Calculated properties

Task: estimate the r²SCAN result for Sc₂Ir₅BeB₂ in P4/mbm.
Answer: net magnetic moment 0.00 μB/atom

Task: estimate the r²SCAN result for AgZnAl in P3m1.
Answer: net magnetic moment 0.00 μB/atom

Q: What does r²SCAN give for HfSnO₄ in Cmmm?
A: The net magnetic moment is 0.00 μB/atom.

Q: What does r²SCAN give for LaMgGa₃ in I4̄m2?
A: The net magnetic moment is 0.00 μB/atom.

Q: What does r2SCANh give for Y₈ZnSc₁₈N₂₇ in P3m1?
A: The net magnetic moment is 0.00 μB/atom.

Q: What does r2SCAN+rVV10 give for Sr₈AuBi₅ in I4̄?
A: The net magnetic moment is 0.00 μB/atom.

Task: estimate the r²SCAN result for NdCo₂Ge₂ in I4/mmm (remark: 4f moments left out).
Answer: net magnetic moment 0.00 μB/atom

Task: estimate the r2SCANh result for Ga3AlP4 in P-43m.
Answer: net magnetic moment 0.00 μB/atom

Q: What does r²SCAN give for LuAsTe in Pnma?
A: The net magnetic moment is 0.00 μB/atom.

Q: What does r²SCAN give for antifluorite Mg2Ge in Fm-3m?
A: The net magnetic moment is 0.00 μB/atom.

Q: What does HSE06+D3 give for MgAl₂Se₂S₂ in R3̄m?
A: The net magnetic moment is 0.00 μB/atom.

Q: What does r2SCAN0 give for BaRhHf₇O₁₆ in R3?
A: The net magnetic moment is 0.12 μB/atom.

Q: What does r2SCAN+rVV10 give for Y₃Bi₂Te in Immm?
A: The net magnetic moment is 0.00 μB/atom.

Q: What does GGA-PBEsol give for Ti2NbBi in P4/mmm?
A: The net magnetic moment is 0.00 μB/atom.

Q: What does r²SCAN give for ThCu2Ge2 in I4/mmm?
A: The net magnetic moment is 0.00 μB/atom.

Task: estimate the r²SCAN result for Ba₃PtZn₂ in Pnma.
Answer: net magnetic moment 0.00 μB/atom

Q: What does r2SCAN+rVV10 give for La₂ZrSe₅ in Pnma?
A: The net magnetic moment is 0.00 μB/atom.

Task: estimate the r2SCANh result for Sr8Ta15SbO48 in P1.
Answer: net magnetic moment 0.00 μB/atom

Q: What does r2SCAN+rVV10 give for Ga₂TeSe in P6̄m2?
A: The net magnetic moment is 0.00 μB/atom.

Q: What does PBE0 give for Ba3La8EuF32 in P1 (remark: the magnetic order is undecided)?
A: The net magnetic moment is 0.16 μB/atom.

Q: What does r²SCAN give for KRhSn in P4/nmm?
A: The net magnetic moment is 0.00 μB/atom.

Task: estimate the r2SCAN+U result for Ca₃Fe₂Si₄O₁₄ in C2/c.
Answer: net magnetic moment 0.00 μB/atom

Q: What does r²SCAN give for BaAg2Zn3 in Cmcm?
A: The net magnetic moment is 0.00 μB/atom.

Task: estimate the r²SCAN result for CoCu₄₇Sn₁₆ in Cm.
Answer: net magnetic moment 0.00 μB/atom

Q: What does HSE give for potassium cuprate(III) in Cmcm?
A: The net magnetic moment is 0.00 μB/atom.

Q: What does r2SCAN+U give for Sr₁₆Cu₇MoO₂₈ in P1 (remark: the magnetic order is undecided)?
A: The net magnetic moment is 0.02 μB/atom.

Task: estimate the r²SCAN result for Mn₂CoAl₂B₂ in Cmmm.
Answer: net magnetic moment 0.00 μB/atom

Q: What does r²SCAN give for SrCa3O4 in Cmmm?
A: The net magnetic moment is 0.00 μB/atom.

Task: estimate the r²SCAN result for KSrNb₂O₆ in Fm3̄m.
Answer: net magnetic moment 0.00 μB/atom

Q: What does GGA-PBEsol give for La11Au12GaBi16 in P-4?
A: The net magnetic moment is 0.00 μB/atom.

Q: What does r2SCANh give for low-pressure magnesium boronitride?
A: The net magnetic moment is 0.00 μB/atom.

Task: estimate the r²SCAN result for Sr₃GeO₅ in P4/ncc.
Answer: net magnetic moment 0.00 μB/atom